DFT results

tetragonal CsPbClBr₂ (#123), 2 GPa by PBE → volume per atom 38.0 A^3/atom
orthorhombic TiSi₃O₈ (#65) by PBEsol → volume per atom 8.5 A^3/atom
tetragonal RbInZr₂O₆ (#121), 4 GPa by PET-OMAD-S+D3(BJ) (machine-learned potential) → volume per atom 12.7 A^3/atom
rhombohedral TiWNi₃Al₃ (#160) by SevenNet-l3i5 (machine-learned potential) → volume per atom 13.4 A^3/atom
orthorhombic HfTaSi (#38) by CHGNet 0.3.0 (machine-learned potential) → volume per atom 17.5 A^3/atom
trigonal ordered Na₀.₅Li₀.₅S (#156) by r2SCAN → volume per atom 19.4 A^3/atom
trigonal lanthanum lutetium oxide (#156) by PBE+D3(BJ) → volume per atom 14.6 A^3/atom
In5GaAs6 (Cm) by MACE-MPA-0 (machine-learned potential) → volume per atom 28.8 A^3/atom